Computed values

According to MS2, CaMgZn$_{2}$Al$_{2}$ in P-3m1 (in the unit cell of BaMgZn$_{2}$Al$_{2}$) has a density of states within about 0.2 eV of the Fermi level of 0.414 states/eV per atom.
According to PET-OMat-S (machine-learned potential), Cs$_{4}$BeAs$_{2}$ in R-3m has a volume of 44.5 Å³/atom.
According to optB88-vdW, SnTeS$_{4}$ in P2/m has a lowest optical phonon at the zone centre (negative if imaginary) of 64.10 cm⁻¹.
At the PET-MAD-S 1.6 (machine-learned potential) level, Ra2YMoO6 in Fm-3m shows a lowest optical phonon at the zone centre (negative if imaginary) of 93.14 cm⁻¹.
At the HSE03 level, MnFe$_{2}$Ni in R-3m shows a volume of 13.2 Å³/atom.
According to LAK, In3GaSeS3 in Pm (-2% biaxial strain in the (001) plane) has a calculated smallest direct gap of 2.405 eV.
At the PBEsol level, Ir$_{2}$PtNi in I-4m2 shows a lowest optical phonon at the zone centre (negative if imaginary) of 142.6 cm⁻¹.
According to MS1, RbPBr$_{6}$ in C2/m ((001)-plane biaxial strain: -1.5%) has a calculated band gap of 1.06 eV.
At the r²SCAN level, Ga$_{4}$P$_{3}$As in R-3m (in the unit cell of In$_{4}$P$_{3}$As) shows a density of states within about 0.2 eV of the Fermi level of 0.479 states/eV per atom.
According to PET-OMat-S (machine-learned potential), TiGa$_{2}$ in Cmmm (remark: doubtful: the cells may differ in a second way, such as a distortion that only some of them made, so their differences needn't come from the stated change) has a volume of 16.0 Å³/atom.
At the HSE06 level, LiYPdPb in F-43m shows a calculated band gap of 0.36 eV.
At the PBEsol level, ScCuRhSi2 in I-4m2 shows an elastic constant C33 of 258.3 GPa, an elastic constant C44 of 68.73 GPa, a Poisson's ratio (Hill average) of 0.335, a longitudinal speed of sound in a polycrystal of 6.155 km/s, a transverse speed of sound in a polycrystal of 3.069 km/s and an elastic Debye temperature of 418.5 K.